DFT results

| formula | case | theory | remark | highest optical phonon frequency at Γ [1/cm] |
|---|---|---|---|---|
| molybdenum diselenide | ultrathin sheet | PBEsol | without LO-TO splitting | 356 |